Within r²SCAN, InSb (space group F-43m) doped with 4.5×10²⁰ cm⁻³ O occupying 3.12% of the Sb sublattice (periodically repeated neutral dopants, r2SCAN+rVV10 lattice constants of the pristine host, site symmetry -43m) (remark: not checked against measurements) is found to have a mean NN distance d_NN of O of 2.342 Å, a magnitude of the O off-centring from the lattice site of 0.00 Å and an average bond length of the replaced host atom before doping of 2.824 Å.